Computed values

Crystal; System; Functional; Remark; Oxygen-17 quadrupolar coupling C_Q [MHz]
low-density amorphous structure of InGaZnO₄ at 5.53 grams per cubic centimetre; "O atom (bonded to 2 In and 1 Ga; 2.61 Å from the defect) at interstitial H (charge -1; as a hydroxyl; nearest metals In at 2.5 Å, Ga at 2.5 Å, Ga at 2.6 Å, Zn at 2.6 Å and In at 3.1 Å)"; HSE06 on r2SCAN geometries; "such values missed their lab check; a learned potential made the glass; metals trap two of the electrons, and in HSE06 such forms are almost never as stable as charge +1; includes a lasting rearrangement of the glass"; 5.44